When In9MoNb2 (Fmmm) is calculated with PBEsol, the net spin moment is 0.05 μB per atom.
When GaNiRuMn (I-4m2) is calculated with optB88-vdW, the net spin moment is 1.00 μB per atom.
We ran LDA on GaNi2Ta (Fm-3m) (with the lattice vectors of HfNi2Ga) and found that its net spin moment is 0.00 μB per atom.
We ran revTPSS on AlCo2FeC (P4/mmm) (-2% biaxial strain parallel to (100)) and found that its net spin moment is 0.27 μB per atom.
When MnNa3H6 (R-3) is calculated with HSE06, the net spin moment is 0.20 μB per atom.
When TiCo3 (R-3m) is calculated with PBEsol, the net spin moment is 0.14 μB per atom.
We ran BEEF-vdW on CoPdCaP2 (F222) and found that its net spin moment is 0.25 μB per atom.
We ran r2SCAN on Fe2MnSi3 (Cmmm) (with the lattice vectors of MnFe2Ge3) and found that its net spin moment is 1.01 μB per atom.
When TiVS4 (P2/m) is calculated with rVV10, the net spin moment is 0.16 μB per atom.
When Sr2RuBO6 (Fm-3m) is calculated with PBEsol (remark: not the ground state), the net spin moment is 0.12 μB per atom.
We ran MS0 on Ir2CoNi (C2/m) and found that its net spin moment is 0.67 μB per atom.
We ran PBE0 on CoC2N2S2 (C2/m) (external pressure of 2 GPa) (remark: doubtful: the run may have ended in a false, metastable or unconverged electronic or spin state) and found that its net spin moment is 0.14 μB per atom.
We ran r2SCAN on Zn3CoTe4 (P-42m) and found that its net spin moment is 0.00 μB per atom.
When D03 AlFe3 (+3.6% biaxial strain parallel to (111)) is calculated with LAK, the net spin moment is 2.05 μB per atom. As measured, unstrained AlFe3 (Fm-3m) has a saturation moment per atom of 1.3 μB.
When θ-MnN (I4/mmm) (ε_biax = +2.4% in the (001) plane, all other strains zero) is calculated with optPBE-vdW, the net spin moment is 0.00 μB per atom.
When AlTiZr2 (Fm-3m) is calculated with r2SCAN, the net spin moment is 0.62 μB per atom.